DFT results

Crystal; Symmetry; Case; Method; ΔE vs. the undeformed cell [meV/atom]; Tangential stress [GPa]
AlB3N4; Pm, no. 6; [100]–[010] shear strain: +3.6%; PET-MAD-S 1.6 (machine-learned potential); 7.111; 8.215